Calculated properties

With SOGGA, we obtain for Au4Ti(101) in #87 (10.1 Å thick film) a workfunction of 5.06 eV.
With r²SCAN, we obtain for potassium tetrafluoroargentate(III) in #140 a calculated largest Eg near the Fermi energy of 4.362 eV and a calculated energy gap between occupied and unoccupied states of 2.204 eV.